First-principles data

Formula  Symmetry  measured  Theory  Remark  Calculated electronic band gap [eV]
TlErZnS$_3$  R3m, No. 160  -  HSE06  4f levels left out  2.09
Ba$_3$MoN$_4$  Pbca, No. 61  -  HSE06  -  2.80
Na3CuAl4O8  P1  -  HSE06  -  2.93
LaOs2Si  Cmcm  -  r2SCAN+rVV10  -  0.00
LiBe2InSe4  I-4  -  HSE06  -  2.75
Ba$_2$O(O$_2$)  Pbcn, No. 60  -  HSE06  -  4.03
Rb$_2$LiGdH$_6$  Fm$\bar{3}$m, No. 225  -  r2SCAN+rVV10  -  2.63
Ti$_2$Ta$_2$AlC$_3$ MAX phase  -  -  r²SCAN  -  0.00
CaAl2SiN4  P3121  -  HSE06  -  4.46
Y$_4$PoTe$_5$  F222, No. 22  -  r2SCAN+rVV10  -  0.76
ZnSiAs$_2$  P$\bar{4}$m2, No. 115  ZnSiAs2 (I-42d): band gap 1.75 eV  r²SCAN  -  0.45
Ba2ScSbO3  P4/nmm  -  r2SCAN+rVV10  -  0.00
W2TeI2  Cmcm  -  HSE06  -  1.04
Sc2TeS2  Immm  -  HSE06  -  1.52
MgF$_2$  P2/m, No. 10  MgF2 (P42/mnm): band gap 12.0 eV  PBEsol  -  6.78
La$_{16}$O$_{23}$(O$_2$)  P1, No. 1  -  HSE06  -  4.87
SbPO$_4$  P2$_1$/m, No. 11  -  HSE06  -  5.56
ZnIn8Al6SiP16  P-4  -  HSE06  -  1.99
SrZrSe$_3$  Pnma, No. 62  -  HSE06  -  1.50
Cd$_2$GeTeSe$_3$  P1, No. 1  -  HSE06  -  1.52
cubic N2O4  Im-3  -  HSE06  -  4.41
CsBa$_2$TaNb$_2$O$_{10}$  P4/mmm, No. 123  -  HSE06  -  3.39
Cu$_{12}$Sb$_3$AsS$_{16}$  Amm2, No. 38  -  HSE06  -  0.48
Li4OBrCl  P4/nmm  -  HSE06  -  6.31
Ni$_{25}$RhPd$_5$AuGe$_{30}$BAs  Pm, No. 6  -  r²SCAN  -  0.00
MgHg$_2$Se$_2$S  Cmc2$_1$, No. 36  -  HSE06  -  1.28
ordered Sr$_{0.5}$Ca$_{0.5}$HfO$_3$  R$\bar{3}$, No. 148  -  HSE06  -  6.44
EuAg$_{16}$Hg$_7$Ge$_8$Te$_{16}$Se$_{16}$  P2, No. 3  -  r2SCAN+rVV10  -  0.00
(NH$_4$)$_3$CuAl$_4$(NH$_3$)F$_{16}$  P1, No. 1  -  HSE06  -  5.00
TlGaO3  P63/mmc  -  HSE06  -  1.85
GeNb$_2$Te$_4$  P2/m, No. 10  -  HSE06  -  0.00
Ta$_4$VSb$_{11}$O$_{32}$  P1, No. 1  -  HSE06  -  3.00